With DFT-PBEsol, we obtain for cerium-doped ZrO2, monoclinic P21/c polymorph, 6.25% cation-site doping (film constrained in plane to the (111) net of the polar phase, biaxially strained by +3%, own lowest-energy orientation, alloy modeled by one Zr30Ce2O64 SQS) (remark: not checked against measurements) an energy relative to the polar Pca21 film of -44.6 meV per formula unit.

Calculations on antipolar orthorhombic (Pbca) ZrO2 with Ti on 6.25% of the cation sites (clamped to the polar phase's (001) plane at 0% biaxial strain, in its own lowest orientation, one quasi-random Zr30Ti2O64 cell) with DFT (LDA) (remark: not checked against measurements) yield an energy relative to the polar Pca21 film of -10.7 meV per formula unit.

With r2SCAN+rVV10, we obtain for the P21/c monoclinic phase of ZrO2 with Mg dopants at 3.12% of cation sites and charge-neutralizing O vacancies at 1.56% of sites (film constrained in plane to the (111) net of the polar phase, biaxially strained by -1%, own lowest-energy orientation, alloy modeled by one Zr31MgO63 SQS) (remark: not checked against measurements; the monoclinic phase is strongly distorted) an energy relative to the polar Pca21 film of 24.8 meV per formula unit.

With DFT (LDA), we obtain for Si-substituted Pbca HfO2 (antipolar orthorhombic), Si/(all cations) = 6.25% (film constrained in plane to the (001) net of the polar phase, biaxially strained by +1%, own lowest-energy orientation, alloy modeled by one Hf30Si2O64 SQS) (remark: not checked against measurements; the polar phase is strongly distorted) an energy relative to the polar Pca21 film of 22.7 meV per formula unit.

Calculations on Ge-substituted Pbca ZrO2 (antipolar orthorhombic), Ge/(all cations) = 6.25% (film constrained in plane to the (111) net of the polar phase, biaxially strained by 0%, own lowest-energy orientation, alloy modeled by one Zr30Ge2O64 SQS) with DFT (LDA) (remark: not checked against measurements) yield an energy relative to the polar Pca21 film of 10.0 meV per formula unit.

Calculations on antipolar orthorhombic (Pbca) ZrO2 with Y on 6.25% of the cation sites and compensating vacancies on 1.56% of the O sites (clamped to the polar phase's (001) plane at -1% biaxial strain, in its own lowest orientation, one quasi-random Zr30Y2O63 cell) with DFT (r2SCAN) (remark: not checked against measurements) yield an energy relative to the polar Pca21 film of -10.4 meV per formula unit.

Calculations on Sr-doped antipolar orthorhombic Pbca ZrO2 with 3.12% Sr on the cation sites and 1.56% charge-compensating O vacancies on the O sites (film constrained in plane to the (001) net of the polar phase, biaxially strained by -2%, own lowest-energy orientation, alloy modeled by one Zr31SrO63 SQS) with DFT (r2SCAN) (remark: not checked against measurements) yield an energy relative to the polar Pca21 film of -38.8 meV per formula unit.

Calculations on Pbcn-phase HfO2 (coherent with the (001) plane of the polar phase at 0% biaxial strain, in its own most stable orientation) with RPA@r2SCAN on r2SCAN+rVV10 geometries (remark: not checked against measurements) yield an energy relative to the polar Pca21 film of 79.6 meV per formula unit.

With DFT (LDA), we obtain for the P21/c monoclinic phase of Hf0.5Zr0.5O2 with Al dopants at 6.25% of cation sites and charge-neutralizing O vacancies at 1.56% of sites (film constrained in plane to the (001) net of the polar phase, biaxially strained by -2%, own lowest-energy orientation, alloy modeled by one Hf15Zr15Al2O63 SQS) (remark: not checked against measurements) an energy relative to the polar Pca21 film of -26.1 meV per formula unit.

With r2SCAN+rVV10, we obtain for polar orthorhombic (Pca21) ZrO2 with Ba on 3.12% of the cation sites and compensating vacancies on 1.56% of the O sites (clamped to the polar phase's (111) plane at -2% biaxial strain, in its own lowest orientation, one quasi-random Zr31BaO63 cell) (remark: not checked against measurements) an energy relative to the polar Pca21 film of 0.0 meV per formula unit.

Calculations on Hf0.5Zr0.5O2 in the tetragonal P42/nmc structure with La replacing 6.25% of the cations, charge-balanced by vacancies on 1.56% of the O sites (film constrained in plane to the (111) net of the polar phase, biaxially strained by -3%, own lowest-energy orientation, alloy modeled by one Hf15Zr15La2O63 SQS) with DFT (LDA) (remark: the same calculation in r2SCAN+rVV10 missed its lab check; the tetragonal cell is distorted, and is tetragonal only on average) yield an energy relative to the polar Pca21 film of -52.4 meV per formula unit.

Calculations on the P21/c monoclinic phase of HfO2 with Sr dopants at 3.12% of cation sites and charge-neutralizing O vacancies at 1.56% of sites (film constrained in plane to the (001) net of the polar phase, biaxially strained by -2%, own lowest-energy orientation, alloy modeled by one Hf31SrO63 SQS) with HSE06 on r2SCAN+rVV10 geometries (remark: not checked against measurements) yield an energy relative to the polar Pca21 film of -41.2 meV per formula unit.

Calculations on monoclinic (P21/c) ZrO2 with Y on 6.25% of the cation sites and Ta on 6.25% of the cation sites (clamped to the polar phase's (001) plane at 0% biaxial strain, in its own lowest orientation, one quasi-random Zr28Y2Ta2O64 cell) with DFT (r2SCAN) (remark: not checked against measurements) yield an energy relative to the polar Pca21 film of -37.7 meV per formula unit.

Calculations on ZrO2 in the tetragonal P42/nmc structure with Gd replacing 6.25% of the cations, charge-balanced by vacancies on 1.56% of the O sites (film constrained in plane to the (111) net of the polar phase, biaxially strained by 0%, own lowest-energy orientation, alloy modeled by one Zr30Gd2O63 SQS) with r2SCAN+rVV10 (remark: this method missed its lab check) yield an energy relative to the polar Pca21 film of -0.4 meV per formula unit.

With HSE06 on r2SCAN+rVV10 geometries, we obtain for polar orthorhombic (Pca21) HfO2 with Ca on 3.12% of the cation sites and compensating vacancies on 1.56% of the O sites (clamped to the polar phase's (111) plane at +1% biaxial strain, in its own lowest orientation, one quasi-random Hf31CaO63 cell) (remark: not checked against measurements) an energy relative to the polar Pca21 film of 0.0 meV per formula unit.

With DFT (LDA), we obtain for HfO2 in the tetragonal P42/nmc structure with Al replacing 6.25% of the cations, charge-balanced by vacancies on 1.56% of the O sites (film constrained in plane to the (001) net of the polar phase, biaxially strained by +2%, own lowest-energy orientation, alloy modeled by one Hf30Al2O63 SQS) (remark: the same calculation in r2SCAN+rVV10 missed its lab check; the tetragonal cell is distorted, and is tetragonal only on average) an energy relative to the polar Pca21 film of 22.0 meV per formula unit.